With DFT-r2SCAN, we obtain for the (100) surface of WRu3 (I4/mmm) (9.5 Å film) a work function of 4.72 eV. Calculations on a film, in (100) orientation, of CoSmGe (about 11 Å thick, with Pb for the outermost Ge) with DFT-PBEsol (remark: doubtful) yield a DOS near EF (about ±0.2 eV) of 3.434 states/eV per atom, a spin polarisation near the Fermi level of 84.14 % and a largest local spin magnetic moment μ_spin of 5.571 μB. Calculations on a film, in (112̄0) orientation, of AlCu₂Ba (about 13 Å thick (on the ordered crystal's own axes), with Sr for the outermost Ba) with DFT-PBEsol yield an average nearest-neighbor distance ⟨dNN⟩ of 2.621 Å, a separation of the outermost nuclei along the surface normal of 10.89 Å and a nearest-neighbor distance between a substituted site and the rest of the film of 3.052 Å. With DFT-r2SCAN, we obtain for Al₂GaN₂P (P1) a length of lattice vector a of 3.368 Å, a cell length b of 5.515 Å and a unit cell dimension c of 8.978 Å. Calculations on AlNi₄Hf₂Mg (P3̄m1) with DFT-PBEsol yield a bulk modulus K of 151 GPa. With DFT-HSE06, we obtain for a Zn-on-Ti substitution in A15 PtTi₃ (1 in 24) a DOS near EF (about ±0.4 eV) of 0.752 states/eV per atom. With RPA@r2SCAN, we obtain for MgCaO2 (Pmmn) (remark: doubtful: it includes the strain energy of another functional's geometry) a ΔEf of -3.06 eV per atom. Calculations on a Se-on-Cl substitution in Rb₂GeCl₄Br₂ (I4/mmm) (1 in 16) with vdW-DF2 yield a cell spin magnetic moment of 1.001 μB and a largest local spin magnetic moment μ_spin of 0.442 μB. With mBEEF, we obtain for a Ti-on-Sn substitution in A15 SnMo₃ (1 in 8) a DOS near EF (about ±0.4 eV) of 0.573 states/eV per atom. Calculations on a Ge₃C(112̄0) slab (R3̄m) (3.6 Å film) with DFT-PBEsol (remark: doubtful: the gap is so narrow that the bands may be crossed or inverted) yield a calculated Eg^dir of 0.144 eV. Calculations on a Co₂La₂Mg(101) slab (P4/mbm) (8.7 Å film) with DFT-HSE06 yield a calculated E_gap of 0.00 eV. Calculations on CoHfSi (Pnma) with DFT (LDA) yield a DOS near EF (about ±0.4 eV) of 0.691 states/eV per atom. Calculations on a P-on-S substitution (site 1 of 3) in Ba₂TeS₄ (P2₁/m) (1 in 16) with DFT-r2SCAN yield a cell spin magnetic moment of 1 μB and a largest local spin magnetic moment μ_spin of 0.338 μB. Calculations on a Ga₂InLa₄(101̄1) slab (R3̄m) (13.4 Å film) with DFT (LDA) (remark: doubtful: it includes the strain energy of another functional's geometry) yield a surface energy γ of 0.98 J/m². Calculations on MoTa₄Nb (P1̄) with DFT-r2SCAN yield a DOS near EF (about ±0.4 eV) of 1.000 states/eV per atom. With DFT-HSE06, we obtain for Pt₃Nb (I4/mmm) a ΔEf of -0.81 eV per atom. Calculations on CoSrNa₂O₄ (I4̄) with PET-OMat-S+D3(BJ) (machine-learned potential) yield a V/N of 13.2 Å³ per atom. Calculations on a neutral vacant Ca site in CaGeP₂O₈ (C2/c) (48-atom cell) with DFT-HSE06 yield a calculated widest DOS gap near the Fermi level EF of 5.605 eV, a calculated ε(lowest unoccupied) − ε(highest occupied) of 0.436 eV, a cell spin magnetic moment of 2 μB and a largest local spin magnetic moment μ_spin of 0.423 μB. Calculations on Cu₅Au₆Ni (Immm) with EAM (force field) yield a lowest q = 0 optical phonon frequency ν_opt (minus sign if imaginary) of 56.03 cm-1. With DFT-PBEsol, we obtain for a Ni₂Sr₂As₂N(010) slab (C2/m) (9.9 Å film) a work function of 3.81 eV. Calculations on a neutral Hg-on-Pd antisite defect (next to 6 Hg and 3 La) in HgPdLa (P31m) (27-atom cell) with DFT-HSE06 yield a DOS near EF (about ±0.4 eV) of 0.565 states/eV per atom. With PET-OMat-S (machine-learned potential), we obtain for an AlGa₂PtLa(100) slab (Imm2) (17.0 Å film) a surface energy γ of 1.10 J/m². Calculations on Ta₂TiZrN₄ (Pmm2) with DFT-r2SCAN yield a DOS near EF (about ±0.4 eV) of 0.357 states/eV per atom. Calculations on SnPt₂Sr₂ (C2/c) with mBEEF yield a DOS near EF (about ±0.2 eV) of 0.474 states/eV per atom.